Computed values

We ran revPBE on Cs2SnBr2I4 (space group I4/mmm) and found that its m_e* is 0.36 mₑ.